First-principles data

Si, substitutional W impurity (W(Si)), 1 × 10²⁰ cm⁻³ defects in the -1 charge state, 1 unpaired electron each, excluding scattering by free carriers / HSE06 (partly with r2SCAN force constants) + T-matrix and Boltzmann transport (remark: the same calculation in r2SCAN missed its lab check on dopants that give free carriers; leaves out scattering by the defect's spin or reorientation; from a small supercell, whose images affect the defect strongly; the force constants are rough) / lattice thermal conductivity at 300 K (with only the defect's mass change): 63.3 W/(m K) / lattice thermal conductivity at 300 K (with only the defect's force-constant change): 109 W/(m K)
5-atom indium nucleus on the clean RuO2(110) surface, lowest-energy structure found, unreacted with the surface / r2SCAN+rVV10 (remark: this method missed its lab check; the slab's magnetism may be an artefact; a cluster fell apart in this method) / binding energy per atom against isolated adatoms (positive if bound): -0.15 eV / energy to detach one atom as an isolated adatom: -0.07 eV / binding energy per atom against free atoms (positive if bound): 3.15 eV
β-Si3N4(10-10) functionalized with NH2 at 4.5/nm² and NH at 4.5/nm², gain peak (mostly the twist of NH2 bonded to Hf and Si) in the infrared difference spectrum (after less before, reacting groups only, field normal to the surface, 20 cm-1 line width) of the step N-H* + Hf(NMe2)4 → N-Hf(NMe2)3* + HNMe2, cell covering 1.3 square nanometres / r2SCAN+rVV10 (remark: such values missed their lab check in r2SCAN+rVV10; the product may have lower forms) / harmonic wavenumber: 1080 cm-1
reaction Cu(hfac)2* → Cu(CF3C(O)CC(CF3)O)(hfac)* + H* on Al/Cu-terminated θ-CuAl2(101), hfac: hexafluoroacetylacetonate / r2SCAN+rVV10//rev-vdW-DF2 (remark: the same calculation in rev-vdW-DF2 missed its lab check; the surface itself rearranges; the barrier may be far too high, as the path may not begin at the reactant's lowest pose; it probably has a faster way to split) / energy of the transition state relative to the gas-phase reactant: -2.36 eV